Within r2SCAN on r2SCAN+rVV10 geometries, an unsupported (101) nanosheet comprising 5 cationic layers of t-Hf0.5Zr0.5O2 (P42/nmc) (indices for lattice parameters 3.6, 3.6 and 5.2 Å, cation planes alternately Hf and Zr, ε_biaxial = -1.5%, pristine surfaces) (remark: not checked against measurements) is found to have a surface energy (mean of both faces, relative to the equally strained crystal) of 1.18 J/m², an energy relative to the bulk monoclinic (P21/c) phase without strain of 445.2 meV per cation, an energy of the equally strained crystal that it was cut from relative to the bulk monoclinic (P21/c) phase without strain of 123.2 meV per cation and a vacuum level at the polarization's positive face minus that at its negative face of -0.07 eV.
Within r2SCAN on r2SCAN+rVV10 geometries, a freestanding (0001)-oriented film of wurtzite AlN (P63mc, 3 cation layers thick) (2×2 cell, with 1 × (N³⁻ added on the positive face and N³⁻ taken off on the negative face) per 33 Å² cell) (remark: not checked against measurements; unsure, as the film's gap is nearly or fully closed in r2SCAN+rVV10) is found to have a surface energy (mean of both faces) of 3.39 J/m², an energy relative to the bulk wurtzite (P63mc) phase of 1174.9 meV per cation and a vacuum level at the polarization's positive face minus that at its negative face of -0.14 eV.
Within PBEsol on r2SCAN+rVV10 geometries, a freestanding (110)-oriented ZrO2 thin film 8 cation layers thick, cut from the ferroelectric orthorhombic Pca2_1 phase (polar axis ∥ c, double-sided HCl adsorption at 1 per 37 Å² per face) (remark: not checked against measurements) is found to have a surface energy (mean of both faces, relative to the crystal and free HCl at 0 K) of 0.50 J/m², an energy relative to the bulk monoclinic (P21/c) phase and free HCl at 0 K of 196.2 meV per cation, an energy of the crystal that it was cut from relative to the bulk monoclinic (P21/c) phase of 52.3 meV per cation and an energy change from the bare film (per HCl taken up, negative if favorable) of -2.390 eV.
Within PBEsol on r2SCAN+rVV10 geometries, a substrate-free HfO2 film 3 cation layers thick, cut parallel to the (001) plane of the monoclinic P21/c crystal (clean slab) (remark: not checked against measurements; it may have no barrier to the lower form; only metastable) is found to have a surface energy (mean of both faces) of 1.89 J/m², an energy relative to the bulk monoclinic (P21/c) phase of 1035.2 meV per cation and a magnitude of the difference between its faces' vacuum levels of 0.25 eV.
a freestanding 6-cation-layer (-201) slab cleaved from bulk C2/m β-Ga2O3 (indexed on a 12.2 × 3.0 × 5.8 Å cell, 2×1 cell, with 2 × (O replaced by NH) on each face per 45 Å² cell) was studied in PBEsol on r2SCAN+rVV10 geometries (remark: not checked against measurements), where its surface energy (mean of both faces, relative to the crystal and free NH3 and H2O at 0 K) equals 1.16 J/m², its energy relative to the bulk β (C2/m) phase and free NH3 and H2O at 0 K equals 270.5 meV per cation and its energy change from the bare film (per O replaced by NH, taking up NH3 and giving off H2O, negative if favorable) equals 0.343 eV.
Within optB88-vdW//rev-vdW-DF2, a (113)-oriented surface of titanium silicide TiSi2 (Fddd, no. 70) (outer planes as cut: Si/Si/Ti/Ti at depths of 0.0/0.6/0.8/1.4 Å, axes: 4.8 × 8.3 × 8.5 Å) (remark: not checked against measurements; in this method the crystal is unstable against its neighbouring phases) is found to have a surface energy of 2.05 J/m².
Within PBEsol on r2SCAN+rVV10 geometries, a freestanding anatase-phase (I41/amd) TiO2 nanosheet with (101) faces and 4 cation layers (2×1 in-plane cell, uptake of 5 H2O per face per 39 Å²) (remark: the same calculation in r2SCAN+rVV10 missed its lab check) is found to have a surface energy (mean of both faces, relative to the crystal and free H2O at 0 K) of -1.08 J/m² and an energy change from the bare film (per H2O taken up, negative if favorable) of -0.803 eV.
a free-standing (0001) film of 6 cation layers cut from wurtzite (P63mc) GaN (2×2 cell, with 3 × (F⁻ added on the positive face and H⁺ added on the negative face) per 35 Å² cell) was studied in PBEsol on r2SCAN+rVV10 geometries (remark: not checked against measurements), where its surface energy (mean of both faces, relative to the crystal and free HF at 0 K) equals 0.17 J/m², its energy relative to the bulk wurtzite (P63mc) phase and free HF at 0 K equals 30.5 meV per cation and its energy change from the bare film (per pair of charges put on the faces, taking up HF, negative if favorable) equals -4.265 eV.